* trigonal Ti4Nb3Pt2 in P-3m1, neutral v_{Ti} center (next to 4 Nb, 4 Pt and 6 Ti), 36-atom cell, from the pure elements: PBEsol formation enthalpy 3.1 eV
* Ba2Ru3O10 in C2/m: SevenNet-0 (machine-learned potential) mean atomic volume 15 Å³/atom
* monoclinic CaTiF5 in C2/c, Pb_{Ti} center, 25% Pb: r2SCAN total spin magnetic moment of the cell 2 μ_B, highest spin magnetic moment among all atomic sites 0.664 μ_B
* Y2Ni2Sn in Immm: v2-sregTM density of states N(E) averaged over approximately E_F ± 0.2 eV 0.731 states/eV per atom
* tetragonal Ru2CoCuAl2 in P4/mmm, (101) facet, 8.3 Å film: r2SCAN work function 4.2 eV
* tetragonal Hf2FeIn in P4/mmm: MACE-MPA-0 (machine-learned potential) mean atomic volume 19 Å³/atom
* rhombohedral La4Zn3Ga in R-3m, (11-20) facet, 10.4 Å film: PET-OMat-S (machine-learned potential) surface energy 0.6 J/m^2
* rhombohedral BiAsSe3 in R3m: vdW-DF-C09 second-order elastic constant C33 48.26 GPa, second-order elastic constant C44 32.42 GPa, Poisson's ratio (Voigt–Reuss–Hill average) 0.239